Simulation summary

## clean Ru(0001) surface, tetrakis(tert-butoxo)hafnium adsorbed on a full inhibitor layer of ethanol (bound by EtOH → C2H5O* + ½ H2; 5.7 per nm²), supercell area 1.57 nm², p_gas = 10 Pa
transition-state theory on r²SCAN+rVV10 results
remark: not checked against measurements; with estimated vibrations
log₁₀ of the equilibrium fractional surface coverage of the undissociated molecule at 250 °C, reactions excluded: -9.5

## Zr2Sb (I4/mmm), r2SCAN structure
LAK + Boltzmann transport with a constant relaxation time results
remark: the same calculation in r2SCAN missed its lab check on Hall coefficients for a constant mean free path; so anisotropic that a polycrystal's value can lie far from the mean
ordinary Hall coefficient R0 at 295 K in a weak field parallel to a (negative for electron-like carriers): 8.81 ×10⁻¹⁰ m³/C
ordinary weak-field Hall coefficient at 295 K with the field along the c axis (negative for electron-like carriers): 0.421 ×10⁻¹⁰ m³/C
orientationally averaged weak-field ordinary Hall coefficient at 295 K: 6.02 ×10⁻¹⁰ m³/C